SiBr2I2 adsorbed on the Si-terminated NbSi2(10-12) surface | detailed balance with unit sticking on r2SCAN+rVV10//rev-vdW-DF2 (remark: the same calculation in rev-vdW-DF2 missed its lab check on binding energies) | log10(k_des/s⁻¹) at 200 °C: 10.2 | log10(k_des/s⁻¹) at 300 °C: 11.4 | log10(k_des/s⁻¹) at 400 °C: 12.2
reaction SiOCH(CH3)2* → CH3CH(CH3)O* + Si* on Si-terminated C54-TiSi2(111) | rev-vdW-DF2 | transition-state O–Si bond length for the bond being broken: 1.79 Å | magnitude of the imaginary frequency at the transition state in the rigid-slab approximation: 55 1/cm | net Bader charge of the adsorbate at the transition state: -0.46 e | ZPVE correction to the forward barrier height: -0.02 eV
noncentrosymmetric orthorhombic Pca2₁ polymorph of Hf0.5Zr0.5O2, (111) film with εxx = εyy = +1% in the film plane, one Hf16Zr16O64 SQS supercell, homogeneous reversal, former spacer layers carrying the polarization afterwards and former polar layers acting as spacers | r²SCAN (remark: the same calculation in r2SCAN+rVV10 missed its lab check; another path to the same state is lower; real films switch at far lower fields) | intrinsic coercive field from max. dE/dP along the path, forward switching: 12.9 MV/cm | Ec (intrinsic, max. path slope, backward): 12.9 MV/cm
Si (Fd-3m, No. 227), ordered alloy with C substituting for 1 of 16 Si atoms, neutral Si15C supercell, space group F-43m, uniaxial tension along [111], all other stress components relaxed | r²SCAN | bond distance r_Si–C (bond with the largest elongation, ε_tensile = 0%): 2.070 Å | bond distance r_Si–C (bond with the largest elongation, ε_tensile = 1%): 2.090 Å | bond distance r_Si–C (bond with the largest elongation, ε_tensile = 2.5%): 2.123 Å | bond distance r_Si–C (bond with the largest elongation, ε_tensile = 5%): 2.193 Å | bond distance r_Si–C (bond with the largest elongation, ε_tensile = 7.5%): 2.292 Å | bond distance r_Si–C (bond with the largest elongation, ε_tensile = 8.8%): 2.427 Å
gas-phase reaction SnI → Sn + I | CCSD(T)//PBE0-D3(BJ) (remark: spin-orbit coupling is treated only roughly) | bond dissociation enthalpy (BDE) at 298 K: 246.7 kJ mol⁻¹
fluorinated (110) surface of rutile SnO2 bearing 9.3 F atoms per nm², reaction Sn* + 4 F* + Si(CH3)3(OCH3)(g) → Sn vacancy + SnF3(OCH3)(g) + SiF(CH3)3(g) at a top Sn atom (originally bonded to 5 O and 1 F), cell area 1.29 nm² | RPBE//r2SCAN+rVV10 (remark: r2SCAN+rVV10 missed its lab check on which materials etch; its electronic state is in doubt; sensitive to the slab's thickness) | overall energy of reaction per atom etched: 2.31 eV
bare RuAl(110), surface Ru atom (bonded to 6 Al and 4 Ru, and to Cl of the adsorbate; level with the adsorbate-free surface's top heavy atom; one of 3 alike) beside reacted MoOCl4 (split into Cl3MoO (on Al and Ru) and Cl (on Al and Ru)), coverage 1.00 per nm² | PBEsol ΔSCF on r2SCAN+rVV10 geometries (remark: its lab check passed, but had no case like this; its calibration, in a metal, may not carry over; other products may be lower) | Ru 3d5/2 core-level binding energy (CLBE, Fermi-level reference, aligned to one measured peak): 278.65 eV
InMe3 adsorbed on hydroxylated monoclinic HfO2(-111), with 2.3 terminal OH and 2.3 bridging OH per nm², molecular adsorption, coverage 0.76 nm⁻² | RPA+rSE@PBEsol//r2SCAN+rVV10 (remark: not checked against measurements) | energy of adsorption, negative when adsorption is favorable: -1.37 eV
cubic Y2O3 (Ia-3), Nb on Y's site, on the 8a site with 6 O neighbours at a mean 2.28 Å | r²SCAN (remark: this charge state isn't settled) | Nb–O nearest-neighbour bond length for charge -2: 2.24 Å | displacement of Nb from the lattice site in charge state -2: 0.18 Å
quartz (SiO2) (P3_221, No. 154), fluorine–fluorine complex (F_O–F_O), charge -1, spin 1/2, about C1 symmetry, nucleus: O with 2 Si at 1.59 to 1.68 Å, 3.71 Å from the atom with the most spin | HSE (remark: this charge is never the stable one) | oxygen-17 hyperfine interaction tensor eigenvalue closest to zero: -40.0 MHz | ¹⁷O principal hyperfine coupling constant (middle by magnitude): -41.1 MHz | largest-magnitude principal value of the ¹⁷O hyperfine tensor: -65.0 MHz | core spin-polarisation contribution to A_iso(¹⁷O): 5.66 MHz
S_Sc substitution at the CSL Σ3 (112)[1-10] symmetric tilt boundary in Al3Sc with the L1_2 structure, lowest-energy site, one solute atom per 1.64 nm² | r²SCAN | d_min(S-Al) at the S solute: 2.45 Å | d_min(S-Sc) at the S solute: 2.57 Å | q_Bader of the S solute: -1.62 e | Voronoi volume of the S solute: 19.0 Å3
the reactant complex of the gas-phase oxidative addition RhCl(PF3)2 + N2H4 → Rh(NH2)2Cl(PF3)2, singlet | r2SCAN-D4//ωB97X-D3(BJ) (remark: not checked against measurements) | enthalpy relative to the separated reactants at 298 K: -158.1 kJ mol⁻¹